Computed values

Compound & Theory & Remark & E_segr vs the solute in its ground-state site in bulk Rh (<0 = bound) [eV] \\
\hline
Si diffusion along the Σ5(210)[001] STGB in fcc Rh & r2SCAN & this method missed its lab check & -0.91 \\